Crystal & Symmetry & Case & Theory & Remark & Substitution energy [eV] \\
\hline
anti-bixbyite trizinc dinitride & - & $\mathrm{Cd_{Zn}}$ defect, 1/24 substitution & r²SCAN+D4 & doubtful: it includes the strain energy of another functional's geometry & 1.13 \\
D024 TiPt3 & P63/mmc & Ge substituting for Ti (site 2 of 2), 1 in 12 & HSE & - & 2.54 \\
Y3TaO7 & P-1 & P substituting for O (site 1 of 7), 1 in 28 & r²SCAN+D3(BJ)-ATM & doubtful: it includes the strain energy of another functional's geometry & 6.73 \\
Ca$_{2}$LaIn$_{9}$ & P4/mmm & $\mathrm{Sr_{Ca}}$ defect, 1/4 substitution & OFR2 & doubtful: it includes the strain energy of another functional's geometry & 0.09 \\
Ti$_{3}$TaAl$_{4}$ & C2/m & $\mathrm{Zn_{Al}}$ defect (site 1 of 2), 1/16 substitution & SevenNet-0 (machine-learned potential) & - & 0.40 \\
Sc$_{2}$Ni$_{4}$GaGe$_{3}$ & P$\bar{4}$m2 & $\mathrm{In_{Ge}}$ defect (4-fold site), 1/12 substitution & r²SCAN+SOC & - & 0.97 \\
PuOsB$_{2}$ & Pnma & $\mathrm{W_{Pu}}$ defect, 1/8 substitution & GGA-PBEsol & - & 2.24 \\
In$_{2}$Ga$_{4}$As$_{3}$Sb$_{3}$ & P31m & $\mathrm{Cd_{In}}$ defect, 1/6 substitution & MACE-MPA-0 (machine-learned potential) & - & 0.09 \\
CrAl5 & C2/c & Mn substituting for Cr, 1 in 6 & r²SCAN & doubtful: it includes the strain energy of another functional's geometry & -0.22 \\
Ag$_{5}$In & R3m & $\mathrm{Zn_{In}}$ defect, 1/4 substitution & r²SCAN+rVV10+SOC & doubtful: it includes the strain energy of another functional's geometry & -0.21 \\
dimagnesium silicate & P$\bar{3}$m1 & $\mathrm{Sc_{Mg}}$ defect (site 1 of 2), 1/8 substitution & MACE-MPA-0 (machine-learned potential) & - & -0.90 \\
CsBeCl$_{3}$ & C2/m & $\mathrm{Se_{Cl}}$ defect (3-fold site), 1/18 substitution & r²SCAN & - & 2.81 \\
TlHSnF$_{6}$ & P1 & $\mathrm{Nb_{Sn}}$ defect, 1/4 substitution & WC & doubtful: it includes the strain energy of another functional's geometry & -3.10 \\
Sn$_{3}$AsTe$_{2}$ & P$\bar{1}$ & $\mathrm{Se_{Te}}$ defect, 1/12 substitution & HSE & doubtful: it includes the strain energy of another functional's geometry & -0.23 \\
LaAuBi & P63/mmc & Ag substituting for Au, 1 in 12 & HSE & - & 0.43 \\
Ba3Zr2TaO9 & P-3m1 & F substituting for O (next to 2 Zr), 1 in 18 & GGA-PBEsol & - & 0.90 \\
Nb$_{2}$TiMoC$_{4}$ & I$\bar{4}$m2 & $\mathrm{Fe_{Mo}}$ defect, 1/4 substitution & GGA-PBEsol & - & 2.07 \\
MnCo$_{2}$Sn & Fm$\bar{3}$m & $\mathrm{Cu_{Co}}$ defect, 1/16 substitution & PET-OMat-S (machine-learned potential) & - & 0.54 \\
HfZr4C2N3 & I4mm & Ta substituting for Zr (site 3 of 4), 1 in 20 & GGA-PBEsol & - & 0.50 \\
GaAl6NP6 & Cm & Cd substituting for Al (site 2 of 6), 1 in 18 & HSE & doubtful & 2.58 \\
NaAg$_{2}$AlF$_{6}$ & R$\bar{3}$ & $\mathrm{Sr_{Na}}$ defect, 1/4 substitution & r²SCAN & - & -1.43 \\
cubic niobium stannide & - & $\mathrm{Si_{Sn}}$ defect, 1/8 substitution & PET-OMat-S (machine-learned potential) & - & -0.67 \\
Ag$_{3}$Al$_{5}$ & P$\bar{4}$m2 & $\mathrm{Pd_{Ag}}$ defect (next to 4 Ag and 8 Al), 1/12 substitution & r²SCAN+SOC & - & -1.53 \\
Ta6MoC7 & C2/m & Sc substituting for Ta (site 1 of 3), 1 in 18 & PET-OMat-S (machine-learned potential) & - & -1.05 \\
K$_{2}$B$_{2}$S$_{7}$ & P$\bar{1}$ & $\mathrm{Ba_{K}}$ defect, 1/8 substitution & GGA-PBEsol & - & -0.87 \\
Zr$_{3}$Ag$_{3}$S$_{8}$ & R$\bar{3}$m & $\mathrm{In_{Ag}}$ defect (6-fold site), 1/6 substitution & HSE & - & -3.15 \\
Mg$_{3}$HfZr$_{12}$ & P4/mmm & $\mathrm{Ca_{Mg}}$ defect (site 1 of 2), 1/6 substitution & GGA-PBEsol & - & 1.55 \\
SrTiF$_{5}$ & C2/c & $\mathrm{Pb_{Ti}}$ defect, 1/4 substitution & vdW-DF-cx & doubtful: it includes the strain energy of another functional's geometry & 2.65 \\
ordered PbSe$_{0.25}$Te$_{0.75}$ & P$\bar{1}$ & $\mathrm{Al_{Pb}}$ defect (next to 1 Se and 5 Te), 1/16 substitution & SevenNet-l3i5 (machine-learned potential) & - & 0.49 \\
elemental silicon-III & - & $\mathrm{Ru_{Si}}$ defect, 1/64 substitution & GGA-PBEsol & - & 0.07 \\
Y$_{2}$Sc$_{2}$CSb$_{2}$ & I4/mmm & $\mathrm{Ge_{Sb}}$ defect, 1/10 substitution & PET-OMat-S (machine-learned potential) & - & 0.26 \\
pyrite-type PbO2 & Pa-3 & C substituting for O, 1 in 16 & MACE-MPA-0 (machine-learned potential) & - & 2.32 \\